DFT results

H2 on Mo(110) with 8.9 preadsorbed Cl atoms per nm², 1.12 nm² cell
functional: RPBE//rev-vdW-DF2
remark: the same calculation in rev-vdW-DF2 missed its lab check on clean surfaces; it may split as it lands; it binds differently on the clean surface
change in adsorption energy from the clean surface (positive if weaker): 0.26 eV

RuO4 adsorbed on Ru(0001) precovered with 5.9 O per nm², 1.02 nm² cell
functional: r²SCAN+rVV10//rev-vdW-DF2
remark: the same calculation in rev-vdW-DF2 missed its lab check on clean surfaces; a bond is so stretched that an adsorbate may be little more than its pieces; an adsorbed state may be short-lived; a ligand has nearly left the adsorbed molecule; it may split as it lands
change in adsorption energy from the clean surface (positive if weaker): 1.30 eV

TiBr4/C54-TiSi2(111) (Si termination, Cl precoverage 10.3 nm⁻²), 1.36 nm² cell
functional: r²SCAN+rVV10//rev-vdW-DF2
remark: the same calculation in rev-vdW-DF2 missed its lab check on clean surfaces; the surface itself rearranges; the layer rearranges into a lower form than its reference; it may split as it lands; an adsorbed state may be short-lived; the layer has a lower arrangement that the search missed; may include a further rebuilding of the surface; it binds differently on the clean surface
change in adsorption energy from the clean surface (positive if weaker): 0.54 eV

Ni(CH2CHCH2) on Al/Ni-terminated NiAl(110) at an initial Al adatom coverage of 12.8 × 10¹⁴ cm⁻², 0.94 nm² cell
functional: r²SCAN+rVV10//rev-vdW-DF2
remark: the same calculation in rev-vdW-DF2 missed its lab check on clean surfaces; it binds differently on the clean surface
change in adsorption energy from the clean surface (positive if weaker): -1.45 eV

SiH3SiH2/NiSi(111) (Ni/Si termination, Cp precoverage 1.9 nm⁻²), 1.54 nm² cell
functional: rev-vdW-DF2
remark: this method missed its lab check on clean surfaces; the clean surface's cell may differ in width
change in adsorption energy from the clean surface (positive if weaker): -0.07 eV

H2 adsorbed on Rh(111) precovered with 2.5 (Cp) per nm², 1.57 nm² cell
functional: optB88-vdW//rev-vdW-DF2
remark: the same calculation in rev-vdW-DF2 missed its lab check on clean surfaces; an adsorbed state may be short-lived; it may split as it lands; the clean surface's cell may differ in width
change in adsorption energy from the clean surface (positive if weaker): 0.25 eV

atomic H adsorbed on Si-terminated CoSi2(111) precovered with 2.0 Co(Cp) per nm², 1.49 nm² cell
functional: optB88-vdW//rev-vdW-DF2
remark: the same calculation in rev-vdW-DF2 missed its lab check on clean surfaces; the clean surface's cell may differ in width
change in adsorption energy from the clean surface (positive if weaker): 0.12 eV

HI adsorbed on Al-terminated θ-CuAl2(001) precovered with 10.9 F per nm², 1.46 nm² cell
functional: r²SCAN+rVV10//rev-vdW-DF2
remark: the same calculation in rev-vdW-DF2 missed its lab check on clean surfaces; the surface itself rearranges; the layer rearranges into a lower form than its reference; an adsorbed state may be short-lived; the search may have missed a lower arrangement of the layer; may include a further rebuilding of the surface
change in adsorption energy from the clean surface (positive if weaker): 0.28 eV

PF3 adsorbed on Ir(111) precovered with 5.6 CO per nm², 1.61 nm² cell
functional: rev-vdW-DF2
remark: this method missed its lab check on clean surfaces; the clean surface's cell may differ in width
change in adsorption energy from the clean surface (positive if weaker): 0.13 eV

Co(CH3NC(CH3)NCH2) adsorbed on Co/Si-terminated CoSi(100) precovered with 6.8 SiCl per nm², 1.17 nm² cell
functional: RPBE//rev-vdW-DF2
remark: the same calculation in rev-vdW-DF2 missed its lab check on clean surfaces; the layer has a lower arrangement that the search missed; it binds differently on the clean surface
change in adsorption energy from the clean surface (positive if weaker): 1.16 eV